Formula; Space group; Case; Functional; Work function [eV]
tetragonal Ba5O4; I4/m, tetragonal; (101) surface plane, 9.3 Å film; PBEsol; 2.34